rutile MgF2 [P4_2/mnm], Cl_F by DD-RSH-CAM -> distance from the Cl atom to its nearest neighbour, F (charge +2) 1.58 Å, displacement of the Cl atom from the lattice site (charge +2) 0.85 Å, distance from the Cl atom to its nearest neighbour, Mg (charge +1) 2.36 Å, displacement of the Cl atom from the lattice site (charge +1) 0.10 Å, distance from the Cl atom to its nearest neighbour, Mg (charge 0) 2.26 Å, displacement of the Cl atom from the lattice site (charge 0) 0.11 Å
CaF2 [Fm-3m], Cl on F's site by r²SCAN -> distance from the Cl atom to its nearest neighbour, F (charge +4) 1.77 Å, displacement of the Cl atom from the lattice site (charge +4) 1.86 Å, distance from the Cl atom to its nearest neighbour, F (charge +2) 1.86 Å, displacement of the Cl atom from the lattice site (charge +2) 0.04 Å, distance from the Cl atom to its nearest neighbour, F (charge +1) 2.43 Å, displacement of the Cl atom from the lattice site (charge +1) 0.01 Å